Relaxed structures from a DFT study of these cases:
- interstitial Cl in Ni5Al3 (Cmmm)
- Cl on Al's site in Ni5Al3 (Cmmm)
- off-center Cl on Ni's site in Ni5Al3 (Cmmm)

They can include metastable forms and reference structures, such as a clean host or a free molecule. Learned potentials proposed many of the starting structures, and made any amorphous part.

A periodic cell (Al72ClNi119), relaxed in r2SCAN:
192
Lattice="0 -7.413 -11.1975 0 -7.413 11.1975 -13.1223 -7.413 0" pbc="T T T"
Ni -11.283 -14.826 -9.269
Al -9.844 -12.759 -9.329
Ni -8.031 -11.122 -9.33
Ni -5.105 -11.135 -9.333
Al -3.31 -9.494 -9.317
Ni -1.898 -7.413 -9.271
Ni -13.118 -14.826 -7.48
Ni -8.203 -12.97 -7.465
Ni -9.832 -11.114 -7.464
Al -6.564 -11.124 -7.466
Ni -3.287 -11.123 -7.463
Ni -4.933 -9.274 -7.454
Ni -1.648 -9.268 -7.458
Al -9.813 -14.826 -7.444
Ni -11.45 -12.967 -7.43
Al -3.311 -7.413 -7.428
Ni -11.309 -14.826 -5.594
Ni -8.36 -14.826 -5.585
Al -6.566 -13.182 -5.603
Al -9.826 -12.759 -5.586
Al -3.287 -12.759 -5.604
Ni -11.639 -11.12 -5.599
Ni -8.024 -11.12 -5.599
Ni -5.098 -11.12 -5.599
Ni -1.479 -11.12 -5.599
Al -9.826 -9.48 -5.611
Al -3.287 -9.48 -5.594
Al -6.566 -9.057 -5.594
Al -0.001 -9.05 -5.603
Ni -4.766 -7.413 -5.58
Ni -1.81 -7.413 -5.596
Al -0.001 -5.776 -5.603
Al -13.119 -18.516 -3.751
Al -13.119 -11.136 -3.751
Ni -11.45 -9.272 -3.768
Ni -11.478 -16.674 -3.734
Ni -8.192 -16.678 -3.727
Al -9.835 -14.826 -3.728
Ni -6.56 -14.826 -3.736
Ni -11.478 -12.978 -3.734
Ni -8.192 -12.975 -3.727
Ni -4.933 -12.965 -3.744
Ni -1.648 -12.971 -3.74
Ni -9.832 -11.125 -3.734
Al -6.564 -11.115 -3.732
Ni -3.287 -11.116 -3.734
Ni -8.203 -9.269 -3.733
Ni -4.926 -9.262 -3.729
Ni -1.642 -9.264 -3.736
Ni -6.57 -7.413 -3.73
Al -3.281 -7.413 -3.73
Ni -0.001 -7.413 -3.732
Ni -4.926 -5.564 -3.729
Ni -1.642 -5.562 -3.736
Al -13.07 -20.535 -1.956
Al -13.07 -9.117 -1.956
Ni -11.645 -18.517 -1.877
Al -9.834 -16.887 -1.866
Al -6.56 -16.471 -1.868
Ni -11.309 -14.826 -1.867
Ni -8.365 -14.826 -1.862
Ni -4.762 -14.826 -1.903
Al -6.56 -13.181 -1.868
Al -9.834 -12.765 -1.866
Al -3.31 -12.746 -1.88
Ni -11.645 -11.135 -1.877
Ni -8.031 -11.117 -1.867
Ni -5.105 -11.104 -1.865
Ni -1.465 -11.119 -1.878
Al -9.844 -9.48 -1.869
Al -3.279 -9.478 -1.867
Al -0.001 -9.052 -1.867
Al -6.57 -9.045 -1.865
Ni -8.385 -7.413 -1.858
Ni -4.751 -7.413 -1.865
Ni -1.812 -7.413 -1.867
Al -6.57 -5.781 -1.865
Al -0.001 -5.774 -1.867
Al -3.279 -5.348 -1.867
Ni -1.465 -3.707 -1.878
Ni -11.456 -20.347 0
Al -13.115 -18.539 0
Ni -9.824 -18.507 0
Ni -11.482 -16.678 0
Ni -8.186 -16.668 0
Ni -4.946 -16.715 0
Al -9.841 -14.826 0
Ni -6.539 -14.826 0
Al -3.434 -14.826 0
Cl -0.581 -14.826 0
Ni -11.482 -12.974 0
Ni -8.186 -12.984 0
Ni -4.946 -12.937 0
Ni -1.691 -12.92 0
Al -13.115 -11.113 0
Ni -9.824 -11.145 0
Al -6.579 -11.102 0
Ni -3.291 -11.107 0
Ni -11.456 -9.305 0
Ni -8.217 -9.258 0
Ni -4.925 -9.26 0
Ni -1.636 -9.268 0
Al -9.881 -7.413 0
Ni -6.569 -7.413 0
Al -3.278 -7.413 0
Ni 0 -7.413 0
Ni -8.217 -5.568 0
Ni -4.925 -5.566 0
Ni -1.636 -5.558 0
Al -6.579 -3.724 0
Ni -3.291 -3.719 0
Ni -1.691 -1.906 0
Ni -11.645 -18.517 1.877
Al -9.834 -16.887 1.866
Al -6.56 -16.471 1.868
Ni -11.309 -14.826 1.867
Ni -8.365 -14.826 1.862
Ni -4.762 -14.826 1.903
Al -6.56 -13.181 1.868
Al -9.834 -12.765 1.866
Al -3.31 -12.746 1.88
Ni -11.645 -11.135 1.877
Ni -8.031 -11.117 1.867
Ni -5.105 -11.104 1.865
Ni -1.465 -11.119 1.878
Al -9.844 -9.48 1.869
Al -3.279 -9.478 1.867
Al -0.001 -9.052 1.867
Al -6.57 -9.045 1.865
Ni -8.385 -7.413 1.858
Ni -4.751 -7.413 1.865
Ni -1.812 -7.413 1.867
Al -6.57 -5.781 1.865
Al -0.001 -5.774 1.867
Al -3.279 -5.348 1.867
Ni -1.465 -3.707 1.878
Al -13.07 -20.535 1.956
Al -13.07 -9.117 1.956
Ni -11.478 -16.674 3.734
Ni -8.192 -16.678 3.727
Al -9.835 -14.826 3.728
Ni -6.56 -14.826 3.736
Ni -11.478 -12.978 3.734
Ni -8.192 -12.975 3.727
Ni -4.933 -12.965 3.744
Ni -1.648 -12.971 3.74
Ni -9.832 -11.125 3.734
Al -6.564 -11.115 3.732
Ni -3.287 -11.116 3.734
Ni -8.203 -9.269 3.733
Ni -4.926 -9.262 3.729
Ni -1.642 -9.264 3.736
Ni -6.57 -7.413 3.73
Al -3.281 -7.413 3.73
Ni -0.001 -7.413 3.732
Ni -4.926 -5.564 3.729
Ni -1.642 -5.562 3.736
Al -13.119 -18.516 3.751
Al -13.119 -11.136 3.751
Ni -11.45 -9.272 3.768
Ni -11.309 -14.826 5.594
Ni -8.36 -14.826 5.585
Al -6.566 -13.182 5.603
Al -9.826 -12.759 5.586
Al -3.287 -12.759 5.604
Ni -11.639 -11.12 5.599
Ni -8.024 -11.12 5.599
Ni -5.098 -11.12 5.599
Ni -1.479 -11.12 5.599
Al -9.826 -9.48 5.611
Al -3.287 -9.48 5.594
Al -6.566 -9.057 5.594
Al -0.001 -9.05 5.603
Ni -4.766 -7.413 5.58
Ni -1.81 -7.413 5.596
Al -0.001 -5.776 5.603
Al -9.813 -14.826 7.444
Ni -11.45 -12.967 7.43
Al -3.311 -7.413 7.428
Ni -13.118 -14.826 7.48
Ni -8.203 -12.97 7.465
Ni -9.832 -11.114 7.464
Al -6.564 -11.124 7.466
Ni -3.287 -11.123 7.463
Ni -4.933 -9.274 7.454
Ni -1.648 -9.268 7.458
Ni -11.283 -14.826 9.269
Al -9.844 -12.759 9.329
Ni -8.031 -11.122 9.33
Ni -5.105 -11.135 9.333
Al -3.31 -9.494 9.317
Ni -1.898 -7.413 9.271
